First-principles data

Within DFT (r2SCAN), O at the [1-10]-tilt Σ11 (332) symmetric grain boundary in fcc Cu (interstitial, 0.83 solute atoms per nm²) is found to have a minimum O-Cu internuclear distance of 2.08 angstrom, a net atomic charge of the O solute from Bader analysis of -1.12 e and a grain boundary expansion relative to the clean boundary, measured along the boundary normal of 0.02 angstrom.